CuMnO2 (P-1), +1% biaxial strain in the (001) plane | r2SCAN | longest distance from Mn to its first shell of neighbours: 1.944 Å | strain normal to the (001) plane: -0.493 %